Computed values

- amorphous In-Ga oxide (In:Ga = 1:2), O atom (bonded to 2 In and 2 Ga; 2.80 Å from the defect) at an O vacancy holding two H (charge 0; as two H on metals; the missing O was bonded to 3 Ga; nearest metals Ga at 1.9 Å, Ga at 2.3 Å, Ga at 2.4 Å, Ga at 2.9 Å and Ga at 3.0 Å): LAK on r2SCAN geometries (remark: such values missed their lab check; a learned potential made the glass) quadrupole coupling C_Q of ¹⁷O 4.15 MHz
- a-In-Ga-O (cation ratio In:Ga = 1:1), O atom (bonded to 3 In and 1 Ga at 1.94 to 2.38 Å), defect-free, melt-quenched sample 6: LAK on r2SCAN geometries (remark: such values missed their lab check; a learned potential made the glass) quadrupole coupling C_Q of ¹⁷O -1.86 MHz
- a-Ga-Zn-O (cation ratio Ga:Zn = 2:1), O atom (bonded to 2 Ga and 1 Zn; 3.00 Å from the defect) at interstitial H (charge -1; as H on metal; nearest metals Ga at 1.6 Å, Zn at 2.1 Å, Ga at 2.3 Å, Ga at 2.9 Å and Ga at 3.1 Å): HSE06 on r2SCAN geometries (remark: such values missed their lab check; a learned potential made the glass; usually not the lowest form at this charge; includes a lasting rearrangement of the glass) quadrupole coupling C_Q of ¹⁷O 4.63 MHz
- amorphous InGaZnO_x (In/Ga/Zn molar ratio 1/4/1), O atom (bonded to 1 In and 2 Ga; 3.63 Å from the defect) at an O vacancy holding one H (charge -1; as H on metal; the missing O was bonded to 1 In and 3 Ga; nearest metals Ga at 1.8 Å, Ga at 2.0 Å, In at 2.5 Å, Ga at 2.5 Å and Ga at 3.1 Å): r2SCAN meta-GGA (remark: such values missed their lab check; a learned potential made the glass; metals trap two of the electrons, and in HSE06 such forms are almost never as stable as charge +1) quadrupole coupling C_Q of ¹⁷O -5.77 MHz, field-gradient asymmetry η 0.89
- amorphous InGaZnO_x (In/Ga/Zn molar ratio 1/2/1), O atom (bonded to 2 Ga and 1 Zn at 1.83 to 1.94 Å), defect-free, melt-quenched sample 8: LAK on r2SCAN geometries (remark: such values missed their lab check; a learned potential made the glass) quadrupole coupling C_Q of ¹⁷O 4.82 MHz
- a-Ga-Zn-O (cation ratio Ga:Zn = 1:1), O atom (bonded to 1 Ga and 2 Zn at 1.81 to 1.99 Å), defect-free, melt-quenched sample 6: LAK on r2SCAN geometries (remark: such values missed their lab check; a learned potential made the glass) quadrupole coupling C_Q of ¹⁷O 4.82 MHz
- a-In-Ga-O (cation ratio In:Ga = 2:1), O atom (bonded to 3 In and 1 Ga at 2.11 to 2.32 Å), defect-free, melt-quenched sample 7: r2SCAN with semicore states (remark: such values missed their lab check; a learned potential made the glass) quadrupole coupling C_Q of ¹⁷O -2.50 MHz
- a-In-Zn-O (cation ratio In:Zn = 2:1), O atom (bonded to 1 In and 3 Zn at 1.94 to 2.20 Å), defect-free, melt-quenched sample 7: LAK on r2SCAN geometries (remark: such values missed their lab check; a learned potential made the glass) quadrupole coupling C_Q of ¹⁷O 3.50 MHz
- a-In-Zn-O (cation ratio In:Zn = 1:1), O atom (bonded to 2 In and 3 Zn; to 2 In and 2 Zn without the defect; 3.10 Å from the defect) at interstitial H (charge +1; as a hydroxyl; nearest metals In at 2.6 Å, In at 2.7 Å, In at 2.8 Å, Zn at 3.0 Å and In at 3.1 Å): HSE06 on r2SCAN geometries (remark: such values missed their lab check; a learned potential made the glass) quadrupole coupling C_Q of ¹⁷O 0.96 MHz
- a-Ga-Zn-O (cation ratio Ga:Zn = 5:1), O atom (bonded to 4 Ga; 2.90 Å from the defect) at an O vacancy (charge 0; the missing O was bonded to 3 Ga; nearest metals Ga at 1.5 Å, Ga at 1.6 Å, Ga at 2.8 Å, Ga at 3.1 Å and Ga at 3.7 Å): LAK on r2SCAN geometries (remark: such values missed their lab check; a learned potential made the glass) quadrupole coupling C_Q of ¹⁷O 2.30 MHz
- Ga2O3 in the amorphous phase, O atom (bonded to 3 Ga; 3.98 Å from the defect) at an O vacancy (charge +2; the missing O was bonded to 3 Ga; nearest metals Ga at 2.3 Å, Ga at 2.3 Å, Ga at 2.5 Å, Ga at 3.1 Å and Ga at 3.1 Å): LAK on r2SCAN geometries (remark: such values missed their lab check; a learned potential made the glass) quadrupole coupling C_Q of ¹⁷O 3.99 MHz
- amorphous InGaZnO_x (In/Ga/Zn molar ratio 1/1/2), O atom (bonded to 1 In, 1 Ga and 1 Zn; 3.84 Å from the defect) at an O vacancy holding one H (charge -1; as H on metal; the missing O was bonded to 1 In, 1 Ga and 2 Zn; nearest metals In at 1.6 Å, Ga at 1.6 Å, Zn at 2.5 Å, Ga at 2.9 Å and Zn at 2.9 Å): r2SCAN meta-GGA (remark: such values missed their lab check; a learned potential made the glass; metals trap two of the electrons, and in HSE06 such forms are almost never as stable as charge +1) quadrupole coupling C_Q of ¹⁷O 4.82 MHz, field-gradient asymmetry η 0.66
- amorphous InGaZnO_x (In/Ga/Zn molar ratio 3/2/1), O atom (bonded to 2 In and 1 Ga; to 2 In and 2 Ga without the defect; 3.78 Å from the defect) at an O vacancy holding one H (charge -1; as H on metal; the missing O was bonded to 1 In, 2 Ga and 1 Zn; nearest metals Ga at 1.8 Å, Ga at 2.2 Å, In at 2.5 Å, Ga at 3.0 Å and Zn at 3.2 Å): LAK on r2SCAN geometries (remark: such values missed their lab check; a learned potential made the glass; it may ionize in a larger cell; metals trap two of the electrons, and in HSE06 such forms are almost never as stable as charge +1; includes a lasting rearrangement of the glass) quadrupole coupling C_Q of ¹⁷O 4.52 MHz
- amorphous InGaZnO_x (In/Ga/Zn molar ratio 3/1/2), O atom (bonded to 3 In and 1 Zn; 3.24 Å from the defect) at an O vacancy with one H 2.0 Å away (charge -1; as H on metal; the missing O was bonded to 3 In; the metals nearest to the vacant site are In at 1.7 Å, In at 1.7 Å, In at 2.2 Å, Ga at 3.6 Å and Ga at 3.6 Å): HSE06 on r2SCAN geometries (remark: such values missed their lab check; a learned potential made the glass; metals trap two of the electrons, and in HSE06 such forms are almost never as stable as charge +1) quadrupole coupling C_Q of ¹⁷O 1.85 MHz
- amorphous In-Ga-Zn oxide (In:Ga:Zn = 2:1:2), O atom (bonded to 2 In and 1 Ga; 3.98 Å from the defect) at an O vacancy holding one H (charge -1; as H on metal; the missing O was bonded to 3 In and 1 Ga; nearest metals Ga at 1.8 Å, In at 2.2 Å, In at 2.4 Å, In at 2.5 Å and Ga at 3.4 Å): r2SCAN meta-GGA (remark: such values missed their lab check; a learned potential made the glass; it may ionize in a larger cell; metals trap two of the electrons, and in HSE06 such forms are almost never as stable as charge +1) quadrupole coupling C_Q of ¹⁷O 5.96 MHz, field-gradient asymmetry η 0.15
- amorphous InGaZnO_x (In/Ga/Zn molar ratio 1/1/4), O atom (bonded to 2 In and 2 Zn; 3.42 Å from the defect) at an O vacancy holding one H (charge +1; as H on metal; the missing O was bonded to 1 In, 1 Ga and 2 Zn; nearest metals Ga at 1.8 Å, Zn at 2.0 Å, In at 2.5 Å, Zn at 2.6 Å and Ga at 3.2 Å): r2SCAN meta-GGA (remark: such values missed their lab check; a learned potential made the glass) quadrupole coupling C_Q of ¹⁷O 3.09 MHz, field-gradient asymmetry η 0.29
- amorphous In-Ga-Zn oxide (In:Ga:Zn = 2:3:1), O atom (bonded to 2 In and 2 Ga; 3.49 Å from the defect) at an O vacancy holding one H (charge +1; as H on metal; the missing O was bonded to 1 In, 1 Ga and 2 Zn; nearest metals Zn at 1.9 Å, Zn at 2.0 Å, Ga at 2.1 Å, In at 2.4 Å and In at 3.3 Å): HSE06 on r2SCAN geometries (remark: such values missed their lab check; a learned potential made the glass) quadrupole coupling C_Q of ¹⁷O 3.01 MHz
- amorphous InGaZnO_x (In/Ga/Zn molar ratio 1/3/2), O atom (bonded to 2 In, 1 Ga and 1 Zn; 3.43 Å from the defect) at an O vacancy (charge 0; the missing O was bonded to 2 In and 1 Ga; nearest metals In at 1.3 Å, In at 1.8 Å, Ga at 2.9 Å, Zn at 3.3 Å and Zn at 3.5 Å): HSE06 on r2SCAN geometries (remark: such values missed their lab check; a learned potential made the glass) quadrupole coupling C_Q of ¹⁷O -2.88 MHz
- a-In-Ga-O (cation ratio In:Ga = 1:5), O atom (bonded to 1 In and 2 Ga; 3.77 Å from the defect) at interstitial H (charge -1; as a hydroxyl; nearest metals Ga at 2.2 Å, Ga at 2.4 Å, In at 2.7 Å, In at 3.0 Å and Ga at 3.2 Å): r2SCAN meta-GGA (remark: such values missed their lab check; a learned potential made the glass; metals trap two of the electrons, and in HSE06 such forms are almost never as stable as charge +1; includes a lasting rearrangement of the glass; the sign means little, as η is near 1) quadrupole coupling C_Q of ¹⁷O 4.41 MHz, field-gradient asymmetry η 0.91
- amorphous In-Zn oxide (In:Zn = 1:5), O atom (bonded to 4 Zn; 2.99 Å from the defect) at an O vacancy (charge 0; the missing O was bonded to 1 In and 3 Zn; nearest metals Zn at 1.5 Å, Zn at 2.0 Å, Zn at 2.4 Å, In at 2.5 Å and Zn at 3.1 Å): LAK on r2SCAN geometries (remark: such values missed their lab check; a learned potential made the glass) quadrupole coupling C_Q of ¹⁷O 1.32 MHz
- a-Ga-Zn-O (cation ratio Ga:Zn = 1:5), O atom (bonded to 4 Zn at 1.87 to 2.02 Å) (the higher in coupling of 2 such), defect-free, melt-quenched sample 6: r2SCAN with semicore states (remark: such values missed their lab check; a learned potential made the glass) quadrupole coupling C_Q of ¹⁷O 2.47 MHz
- amorphous In-Ga-Zn oxide (In:Ga:Zn = 10:1:1), O atom (bonded to 3 In and 1 Ga; 3.84 Å from the defect) at an O vacancy (charge 0; the missing O was bonded to 2 Ga and 1 Zn; nearest metals Ga at 1.5 Å, Ga at 1.7 Å, Zn at 2.1 Å, Ga at 3.2 Å and In at 3.5 Å): r2SCAN meta-GGA (remark: such values missed their lab check; a learned potential made the glass; it may ionize in a larger cell; the sign means little, as η is near 1) quadrupole coupling C_Q of ¹⁷O -2.39 MHz, field-gradient asymmetry η 0.92
- a-In-Zn-O (cation ratio In:Zn = 5:1), O atom (bonded to 4 In; 2.70 Å from the defect) at an O vacancy (charge 0; the missing O was bonded to 2 In and 2 Zn; nearest metals In at 1.6 Å, Zn at 1.9 Å, In at 2.2 Å, Zn at 2.7 Å and In at 3.8 Å): HSE06 on r2SCAN geometries (remark: such values missed their lab check; a learned potential made the glass; it may ionize in a larger cell) quadrupole coupling C_Q of ¹⁷O 2.10 MHz
- amorphous In-Ga oxide (In:Ga = 3:1), O atom (bonded to 3 In and 1 Ga; 3.60 Å from the defect) at an O vacancy holding two H (charge 0; as two H on metals; the missing O was bonded to 3 In and 1 Ga; nearest metals Ga at 2.1 Å, In at 2.2 Å, In at 2.2 Å, In at 2.3 Å and In at 3.6 Å): HSE06 on r2SCAN geometries (remark: such values missed their lab check; a learned potential made the glass) quadrupole coupling C_Q of ¹⁷O -3.17 MHz
- amorphous InGaZnO_x (In/Ga/Zn molar ratio 1/3/6), O atom (bonded to 1 In and 3 Zn at 1.93 to 2.19 Å), defect-free, melt-quenched sample 8: r2SCAN with semicore states (remark: such values missed their lab check; a learned potential made the glass) quadrupole coupling C_Q of ¹⁷O 1.74 MHz
- a-Ga-Zn-O (cation ratio Ga:Zn = 1:2), O atom (bonded to 2 Ga and 1 Zn; 2.84 Å from the defect) at an O vacancy holding two H (charge 0; as two H on metals; the missing O was bonded to 1 Ga and 3 Zn; nearest metals Ga at 1.8 Å, Zn at 2.1 Å, Zn at 2.2 Å, Zn at 3.1 Å and Zn at 3.2 Å): LAK on r2SCAN geometries (remark: such values missed their lab check; a learned potential made the glass; includes a lasting rearrangement of the glass) quadrupole coupling C_Q of ¹⁷O 5.00 MHz
- amorphous InGaZnO_x (In/Ga/Zn molar ratio 2/1/3), O atom (bonded to 3 In and 1 Zn; 2.92 Å from the defect) at an O vacancy holding one H (charge -1; as H on metal; the missing O was bonded to 3 In; nearest metals In at 2.1 Å, In at 2.6 Å, In at 2.6 Å, Ga at 2.6 Å and Ga at 3.1 Å): HSE06 on r2SCAN geometries (remark: such values missed their lab check; a learned potential made the glass; the structure isn't a minimum in HSE06; it may ionize in a larger cell; metals trap two of the electrons, and in HSE06 such forms are almost never as stable as charge +1) quadrupole coupling C_Q of ¹⁷O 3.00 MHz
- In2O3 in the amorphous phase, O atom (bonded to 3 In at 2.04 to 2.13 Å), defect-free, melt-quenched sample 7: LAK on r2SCAN geometries (remark: such values missed their lab check; a learned potential made the glass) quadrupole coupling C_Q of ¹⁷O 4.79 MHz
- a-In-Zn-O (cation ratio In:Zn = 1:2), O atom (bonded to 1 In and 3 Zn; 2.66 Å from the defect) at an O vacancy holding two H (charge +2; as one H on metal and a hydroxyl; the missing O was bonded to 2 In and 2 Zn; nearest metals Zn at 1.9 Å, In at 2.4 Å, Zn at 2.7 Å, In at 2.7 Å and Zn at 3.1 Å): HSE06 on r2SCAN geometries (remark: such values missed their lab check; a learned potential made the glass; the sign means little, as η is near 1) quadrupole coupling C_Q of ¹⁷O 2.71 MHz
- a-In-Zn-O (cation ratio In:Zn = 1:3), O atom (bonded to 1 In and 3 Zn; 3.50 Å from the defect) at an O vacancy holding two H (charge +2; as one H on metal and a hydroxyl; the missing O was bonded to 1 In and 3 Zn; nearest metals In at 1.9 Å, Zn at 2.2 Å, Zn at 2.2 Å, Zn at 2.3 Å and In at 3.3 Å): r2SCAN meta-GGA (remark: such values missed their lab check; a learned potential made the glass) quadrupole coupling C_Q of ¹⁷O 2.10 MHz, field-gradient asymmetry η 0.72
- amorphous In-Ga-Zn oxide (In:Ga:Zn = 3:1:1), O atom (of a hydroxyl; neighbours Zn at 1.97 Å (which has 4 O), In at 2.17 Å (6 O), In at 2.60 Å (6 O); H at 0.975 Å; 0.98 Å from the defect) at interstitial H (charge -1; as a hydroxyl; nearest metals Zn at 2.4 Å, In at 2.6 Å, Ga at 2.6 Å, In at 2.7 Å and In at 2.9 Å): r2SCAN meta-GGA (remark: such values missed their lab check; a learned potential made the glass; metals trap two of the electrons, and in HSE06 such forms are almost never as stable as charge +1; includes a lasting rearrangement of the glass) quadrupole coupling C_Q of ¹⁷O -5.16 MHz, field-gradient asymmetry η 0.24
- underdense amorphous InGaZnO4 of density 5.53 g/cm³, O atom (neighbours Ga at 1.89 Å (which has 4 O), Zn at 1.93 Å (4 O), Zn at 1.96 Å (4 O); 2.8 Å from the defect) at an O vacancy holding one H (charge -1; as H on metal; the missing O was bonded to 1 Ga and 2 Zn; nearest metals Zn at 1.2 Å, Zn at 1.8 Å, Ga at 1.9 Å, Zn at 3.3 Å and Ga at 3.8 Å): HSE06 on r2SCAN geometries (remark: such values missed their lab check; a learned potential made the glass; it may ionize in a larger cell; metals trap two of the electrons, and in HSE06 such forms are almost never as stable as charge +1) quadrupole coupling C_Q of ¹⁷O 3.51 MHz, field-gradient asymmetry η 0.70